- monoclinic Ga3Al3P4Sb2 (Cm, monoclinic), V_Al^{0} (site 3 of 3), 36-atom supercell, referenced to the pure elements: GGA-PBEsol defect formation enthalpy ΔHf 2.62 eV
- tetragonal W2B (I4/mcm, tetragonal), Nb_W, 1/16 substitution: DFT-LDA (remark: doubtful: it includes the strain energy of another functional's geometry) substitution energy E_sub -0.41 eV
- orthorhombic TiNb2C (Pmn21, orthorhombic): r2SCAN meta-GGA density 6.881 g/cm^3, nearest-neighbor distance averaged over all atoms 2.139 Å, unit-cell parameter a 4.553 Å, lattice constant b 3.018 Å, cell parameter along the c axis 8.630 Å, avg. distance from Nb to its 2 NNs 2.203 Å
- cubic Cs2UI6 (Fm-3m, cubic): r2SCAN meta-GGA (remark: doubtful) D(E) averaged from about 0.4 eV below to about 0.4 eV above EF 0.445 states/eV per atom, spin polarisation in the vicinity of the Fermi level 100 %
- rhombohedral YLuO3 (11-20) surface (R3c, rhombohedral), 11.4 Å thin film: GGA-PBEsol E_surf 1.38 J m⁻²
- trigonal NiPtBi2 (11-20) surface (P-3m1, trigonal), 6.4 Å thin film: N12 WF 4.07 eV
- PtVMoSe6, Mo_Se^{0} (next to 2 Mo and 1 Pt) in a sheet, 27-atom supercell, referenced to the pure elements: optB86b-vdW (remark: doubtful: it includes the strain energy of another functional's geometry) defect formation enthalpy ΔHf 3.59 eV
- triclinic VHf2NbC4 (P-1, triclinic), Cl_C (next to 3 Hf, 1 Nb and 2 V), 1/16 substitution: MACE-MPA-0 (machine-learned potential) substitution energy E_sub 0.44 eV
- monoclinic Sc6Se5S (C2/m, monoclinic), S_i^{0}, 36-atom simulation cell: r2SCAN meta-GGA largest displacement magnitude among host-lattice atoms 0.571 Å
- monoclinic Ta4Te5Se (Pm, monoclinic): optB88-vdW (remark: doubtful: it includes the strain energy of another functional's geometry) excess enthalpy over a mechanical mixture of P21/m Ta2Se3 and P21/m Ta2Te3 10.08 meV per atom
- monoclinic Sr3Ga2As4 (C2/c, monoclinic), La_Sr (6-fold site), 1/12 substitution: r2SCAN+D3(BJ) computed largest eigenvalue gap in the neighborhood of the Fermi level 0.993 eV, computed energy gap between occupied and unoccupied states 0.000 eV
- tetragonal CeOs2Si2 (100) surface (I4/mmm, tetragonal), 4.2 Å thin film: DFT-LDA WF 4.46 eV
- monoclinic Nb2MoTe6 (C2/m, monoclinic), ultrathin sheet, 1L nanosheet: GAM WF 4.59 eV
- rhombohedral Mg2Pt3Si (R-3m, rhombohedral): r2SCAN meta-GGA (remark: doubtful: the average over energy may be far from the value at the Fermi level itself, and can even change the other way) D(E) averaged from about 0.4 eV below to about 0.4 eV above EF 0.246 states/eV per atom
- monoclinic Sn3Ge2Si (010) surface (Cm, monoclinic), H-capped slab of thickness 6.4 Å: r2SCAN meta-GGA E_vac − E_VBM 4.84 eV
- rhombohedral SrTa3O6 (R3m, rhombohedral): r2SCAN+SOC D(E) averaged from about 0.4 eV below to about 0.4 eV above EF 0.389 states/eV per atom